First-principles data

## SnZn5Nd2 (Cmcm, no. 63)
r2SCAN results
ρ (I ∥ a) at 300 K: 34 μΩ cm
ρ (I ∥ b) at 300 K: 130 μΩ cm
c-axis resistivity at 300 K: 64 μΩ cm

## LaZnGa6 (P4/mmm)
r2SCAN results
ρ (I ∥ a) at 300 K: 12 μΩ cm
c-axis resistivity at 300 K: 59 μΩ cm

## PtZr6Sb2 (P-62m, no. 189)
PBEsol + SOC results
ρ (I ∥ a) at 300 K: 110 μΩ cm
c-axis resistivity at 300 K: 20 μΩ cm

## Ni4HoAs2 (P4_2/mnm, no. 136)
r2SCAN results
ρ (I ∥ a) at 300 K: 56 μΩ cm
c-axis resistivity at 300 K: 24 μΩ cm

## Y2CoAl4Ge2 (I4/mmm)
r2SCAN results
ρ (I ∥ a) at 300 K: 16 μΩ cm
c-axis resistivity at 300 K: 78 μΩ cm

## GaZn15 (P-6m2, no. 187)
r2SCAN results
ρ (I ∥ a) at 300 K: 12 μΩ cm
c-axis resistivity at 300 K: 13 μΩ cm

## Ni2YSi2 (I4/mmm, no. 139)
r2SCAN results
ρ (I ∥ a) at 300 K: 21 μΩ cm
c-axis resistivity at 300 K: 12 μΩ cm

## SnAuY (P6_3mc, no. 186)
r2SCAN results
ρ (I ∥ a) at 300 K: 38 μΩ cm
c-axis resistivity at 300 K: 120 μΩ cm

## Al5Pt2Ba (Immm, no. 71)
PBEsol + SOC results
ρ (I ∥ a) at 300 K: 14 μΩ cm
ρ (I ∥ b) at 300 K: 30 μΩ cm
c-axis resistivity at 300 K: 24 μΩ cm

## Ga5PtSc3 (P-62m, no. 189)
r2SCAN results
ρ (I ∥ a) at 300 K: 36 μΩ cm
c-axis resistivity at 300 K: 19 μΩ cm

## Pd7MnGe2 (I4/mmm, no. 139)
PBEsol results
ρ (I ∥ a) at 300 K: 12 μΩ cm
c-axis resistivity at 300 K: 28 μΩ cm

## C14 zirconium dialuminide
r2SCAN results
ρ (I ∥ a) at 300 K: 41 μΩ cm
c-axis resistivity at 300 K: 28 μΩ cm

## Sn5Te6 (R-3m)
r2SCAN results
ρ (I ∥ a) at 300 K: 99 μΩ cm
c-axis resistivity at 300 K: 140 μΩ cm

## PbPd2Ho2 (P4/mbm, no. 127)
r2SCAN results
ρ (I ∥ a) at 300 K: 34 μΩ cm
c-axis resistivity at 300 K: 19 μΩ cm

## Al4Pt3IrSr2 (P-4m2, no. 115)
PBEsol + SOC results
ρ (I ∥ a) at 300 K: 24 μΩ cm
c-axis resistivity at 300 K: 41 μΩ cm

## CuPt2Mg3Y3 (P-62m, no. 189)
PBEsol + SOC results
ρ (I ∥ a) at 300 K: 76 μΩ cm
c-axis resistivity at 300 K: 24 μΩ cm